Calculated properties

Task: estimate the GFN1-xTB (tight binding) result for hexagonal SiSn [No. 186].
Answer: GH 20.23 GPa, Young's modulus (Voigt–Reuss–Hill average) 54.87 GPa, elastic stiffness constant C11 88.49 GPa, elastic stiffness constant C12 55.01 GPa, elastic stiffness constant C13 43.11 GPa and elastic stiffness constant C33 114.8 GPa

Task: estimate the MACE-MPA-0 (machine-learned potential) result for Pt7In [Fm-3m].
Answer: bulk modulus B0 223 GPa

Q: What does r2SCAN+rVV10 give for monoclinic niobium nickel oxide Nb3NiO8 [No. 8] (in the unit cell of V3NiO8) (remark: doubtful: a control may not isolate what it is meant to, or may not be quite as described)?
A: The magnetic moment per atom is 0.08 μB per atom.

Task: estimate the TM result for tetragonal intermetallic Cu2Ag [No. 139] (remark: doubtful: it includes the strain energy of another functional's geometry).
Answer: E − E(P63/mmc) -119.2 meV/atom